Calculated properties

When AuCuK2Cl6 (I4/mmm) ((001) in-plane biaxial strain of +0.5%) is calculated with PBEsol, the strain energy is 0.048 meV atom⁻¹ and the average in-plane normal stress (+ tensile, − compressive) is 0.309 GPa.